When wurtzite GaN with Zn on 12.5% of the cation sites and Ti on 12.5% of the cation sites (stress-free, one quasi-random Ga36Zn6Ti6N48 cell) is calculated with DFT (r2SCAN) (remark: not checked against measurements), the ε11^S (static, ⊥ c) is 11.02 and the εzz (static, z ∥ c) at constant strain is 12.99. We ran r²SCAN+rVV10 on wurtzite ZnO doped with 66.7% Mg on the cation sites ((0001) film at +2% biaxial strain, one quasi-random Mg32Zn16O48 cell) (remark: not checked against measurements) and found that its ε11^S (static, ⊥ c) is 6.29 and its εzz (static, z ∥ c) at constant strain is 8.44. When GaN (wurtzite), Mg content 16.7% and Si content 16.7% of cation sites ((0001) film at 0% biaxial strain, one quasi-random Ga32Mg8Si8N48 cell) is calculated with DFT (r2SCAN) (remark: not checked against measurements), the ε11^S (static, ⊥ c) is 9.54 and the εzz (static, z ∥ c) at constant strain is 10.56. We ran r²SCAN+rVV10 on wurtzite Al0.75Sc0.25N doped with 8.33% B on the cation sites ((0001) film at +2% biaxial strain, one quasi-random Al32Sc12B4N48 cell) (remark: not checked against measurements) and found that its ε11^S (static, ⊥ c) is 9.91 and its εzz (static, z ∥ c) at constant strain is 13.41. When GaN (wurtzite), Mg content 25% and Mo content 8.33% of cation sites (stress-free, one quasi-random Ga32Mg12Mo4N48 cell) is calculated with r²SCAN+rVV10 (remark: not checked against measurements; the gap is narrow, which makes responses unsure), the ε11^S (static, ⊥ c) is 11.96 and the εzz (static, z ∥ c) at constant strain is 13.27. We ran DFT-LDA on wz-GaN with Ge and compensating vacancies on 6.25% and 2.08% of the cation lattice sites, respectively (stress-free, one quasi-random Ga44Ge3N48 cell) (remark: not checked against measurements) and found that its ε11^S (static, ⊥ c) is 9.95 and its εzz (static, z ∥ c) at constant strain is 10.87. When wurtzite Al0.83Sc0.17N doped with 4.17% In on the cation sites (stress-free, one quasi-random Al38Sc8In2N48 cell) is calculated with DFT (r2SCAN), the ε11^S (static, ⊥ c) is 8.82 and the εzz (static, z ∥ c) at constant strain is 10.93. When AlN (wurtzite), Mg content 8.33% and Hf content 8.33% of cation sites (stress-free, one quasi-random Al40Mg4Hf4N48 cell) is calculated with DFT (PBEsol), the ε11^S (static, ⊥ c) is 8.86 and the εzz (static, z ∥ c) at constant strain is 11.57. When wurtzite GaN doped with 8.33% Sc on the cation sites ((0001) film at +3% biaxial strain, one quasi-random Ga44Sc4N48 cell) is calculated with DFT-LDA (remark: not checked against measurements), the ε11^S (static, ⊥ c) is 10.99 and the εzz (static, z ∥ c) at constant strain is 12.14. We ran hybrid DFT (HSE06) on AlN (wurtzite), Mg content 37.5% and W content 12.5% of cation sites (stress-free, one quasi-random Al24Mg18W6N48 cell) and found that its ε11^S (static, ⊥ c) is 9.79 and its εzz (static, z ∥ c) at constant strain is 15.59. We ran DFT (PBEsol) on AlN (wurtzite), Mg content 8.33% and Si content 8.33% of cation sites ((0001) film at +2% biaxial strain, one quasi-random Al40Mg4Si4N48 cell) (remark: not checked against measurements) and found that its ε11^S (static, ⊥ c) is 8.88 and its εzz (static, z ∥ c) at constant strain is 10.47. When wurtzite AlN doped with 16.7% Er on the cation sites (stress-free, one quasi-random Al40Er8N48 cell) is calculated with DFT (PBEsol), the ε11^S (static, ⊥ c) is 9.39 and the εzz (static, z ∥ c) at constant strain is 11.73.